compound, space group, case, method, remark, result
the reaction cyclo[C(CH2)CHCHCHCH]* → cyclo[C(CH)CHCHCHCH]* + H* on Hf/N-terminated HfN(100), -, -, r2SCAN+rVV10//rev-vdW-DF2, the same calculation in rev-vdW-DF2 missed its lab check, "reaction barrier measured from the adsorbed reactant 1.78 eV; transition-state level on the energy profile, with the gas-phase reactant as zero -2.11 eV"
"heavily silicon-doped BP (F-43m, 2.7×10²¹ dopant atoms/cm³ on 6.25% of the phosphorus sites)", -, "periodic array of neutral dopants, at the undoped r2SCAN lattice, no spin-orbit coupling", HSE06 on r2SCAN geometries, not checked against measurements, p/N_A 1; calculated host E_g without dopants 1.962 eV
short-circuited TiN(111)/Hf0.5Zr0.5O2(001)/TiN(111) capacitor with a polar Pca2_1 film and Ti-terminated electrodes, -, "8 cation planes thick, ordered alloy, rock-salt TiN strained to fit the film, abrupt single-domain model, polarization counted from cubic fluorite, with W in place of all the outermost cations and 1 O added for each outermost cation at its top interface, polarized toward the top interface", RPBE on r2SCAN+rVV10 geometries, not checked against measurements; sensitive to spin, out-of-plane electric field in the film (negative when opposite to the polarization) 6.6 MV/cm
monoclinic gallium sesquioxide, -, "gallium-site indium complexed with a vacant oxygen site (In_Ga–Va_O), charge +1, spin 1/2, on the Ga site with 4 O at a mean 1.84 Å and the O site with 3 Ga at a mean 1.91 Å, about Cs symmetry, nucleus: Ga with 6 O at 1.92 to 2.08 Å, 3.53 Å from the atom with the most spin, mean of 2 alike", PBEsol on HSE06 geometries, this charge is never the stable one; the isotropic part lacks core polarization, isotropic hyperfine parameter a(⁶⁹Ga) 41.3 MHz; ⁶⁹Ga anisotropic hyperfine parameter b (A∥ = a + 2b) 1.13 MHz
otherwise H-covered Si(110), -, "band of the bend of SiH bonded to three Si (4 modes per cell) at the reacting site after the step SnH4(g) → SnH3* + H* (at two bonded surface atoms (bare Si and bare Si)), 1.3 nm² cell", rev-vdW-DF2, not checked against measurements; the product may have lower forms, out-of-plane IR intensity per cell 21 km/mol
thermal ALD of Cu on Cu(111) with an Cu(hfac)(cod) half-cycle followed by an O2 half-cycle, -, "doses: 10 Pa for 2 s then 100 Pa for 10 s, with 5 s purges, cod: 1,5-cyclooctadiene, hfac: hexafluoroacetylacetonate", a mean-field microkinetic model on optB88-vdW//rev-vdW-DF2 (worse than guessing on published processes), "this model missed its lab check; the growth of metal is probably false, as such processes give oxides; the precursor already loosens a ligand as it lands; the model has no sink for the precursor's carbon, so any that stays limits growth; saturation is unsure, as dense layers rebuild the surface; no growth of Cu, with solid C favoured; that may be false, as this functional puts deposition too far uphill", net number of Cu atoms deposited per unit area per cycle at 100 °C 0.00 atoms/nm²; net number of Cu atoms deposited per unit area per cycle at 200 °C 0.00 atoms/nm²; net number of Cu atoms deposited per unit area per cycle at 300 °C 0.00 atoms/nm²
gas-phase reaction Ru(C6H6) + C6H5OH → RuH(OC6H5)(C6H6), -, "second reactant: a molecular model of a phenolic hydroxyl; surface modeled: an oxidised carbon mask, or a resist", ωB97X-D3(BJ), "the new group bends back onto the metal, which a surface may not allow", BO_Mayer(H–O) of the broken bond in the product 0.00; Mayer bond index for the Ru-O bond formed in the product 0.55
"slab model of the antipolar orthorhombic Pbca HfO2 (100) surface (free-standing, 6 cation layers)", -, "indexed on a 10.0 × 5.2 × 5.0 Å cell, at -3% biaxial strain, bare", one-shot HSE06 on r2SCAN+rVV10 orbitals and geometries, not checked against measurements; it may have no barrier to the lower form; only metastable; the k-mesh can miss a band edge, ionisation potential referenced to the higher of the two faces' vacuum levels 8.53 eV; depth of the valence band maximum below the lower of the two surface vacuum levels 8.48 eV; electron affinity E_ea of the termination with the higher vacuum energy 3.13 eV; E_vac − E_CBM on the side where the vacuum level is lower 3.08 eV
bare anatase TiO2(101), -, "ordered monolayer of the carboxylic acid C7HF5O2 (R-COOH → RCOO* + H*, R = pentafluorophenyl, H* on a surface anion), 2.07 molecules per nm², 2 per cell", optB88-vdW on rev-vdW-DF2 geometries, this kind of calculation missed its lab check; such changes were mostly too negative, "work function change upon coating (vacuum level shift, no band bending) -0.57 eV"
O adsorbed on Rh(100), -, "1.7 O atoms/nm², most stable site", rev-vdW-DF2, -, lowest of the three vibrational frequencies of O (host atoms fixed) 179 1/cm; median of the three oxygen vibration frequencies in the rigid-lattice approximation 184 1/cm; wavenumber ν̃ of the highest of three localised oxygen vibrations in a static lattice 376 1/cm
substitutional F at the O site in low-density amorphous InGaZnO4 (ρ = 5.53 g/cm³), -, "at an O site originally bonded to Zn at 1.98 Å, In at 2.15 Å, In at 2.40 Å, In at 2.40 Å", DD-PBE0, a learned potential made the glass; not checked against measurements; one site in one model, "Fermi level, counted upwards from the conduction band minimum, at which the ion takes two electrons and parts into a neutral O vacancy and a distant ion (charge +1) 0.00 eV"
the gas-phase dissociation MnCp2 → MnCp + Cp, -, -, CCSD(T)//ωB97X-D3(BJ), not checked against measurements; some of this molecule's thresholds have a large triples correction; a ground state's spin is unsure, BDE at 0 K 3.03 eV
cubic ruthenium monosilicide, Pm-3m, "under a constant hydrostatic tension of 2 GPa, in tension along [100], other stresses relaxed, stress and strain counted from the hydrostatic state", RPBE, past the first instability in r2SCAN, true axial stress σ_t under 8.8% tensile strain 24.6 GPa; true axial stress σ_t under 10% tensile strain 24.9 GPa; true axial stress σ_t under 12.5% tensile strain 24.2 GPa
"second reaction intermediate of aqueous-phase cleavage of SiF3-SiH3, a silicon cluster model, at the Si-Si bond by the NH2O⁻ anion", -, "3 further explicit waters, etchant at 1 mol/L, associative path; at this point: adduct", B3LYP-D4/C-PCM, -, interatomic distance r(Si-Si) for the bond to the departing group 2.396 angstrom
amorphous indium zinc oxide with an atomic In:Zn ratio of 5:1, -, "In atom (neighbours O at 2.13, 2.20, 2.23, 2.23, 2.28 and 2.39 Å; nearest metal Zn at 2.87 Å; 2.4 Å from the defect) at an O vacancy (charge +2; the missing O was bonded to 4 In; nearest metals In at 1.8 Å, In at 2.4 Å, In at 2.9 Å, In at 3.0 Å and Zn at 3.2 Å)", r2SCAN meta-GGA, "not checked against measurements; a learned potential made the glass; without the cell's charged background, about 0.2 eV higher per unit of positive charge; with the core hole its sign may differ", "In 1s XPS binding energy shift (initial-state approximation) referenced to the mean of all In sites in the defect-free film 0.40 eV; ΔE_B(In 1s, initial state) with respect to the same site in the defect-free cell 0.39 eV"
rutile germanium(IV) oxide, P4_2/mnm, "oxygen-site nitrogen complexed with oxygen-site nitrogen (N_O–N_O), in its lowest form at each charge", HSE06 hybrid DFT, not checked against measurements, "relaxation volume (charge state -1, electron reservoir at the VBM) 5.0 Å^3; ΔV_rel (q = -1, E_F = E_C) -3.5 Å^3"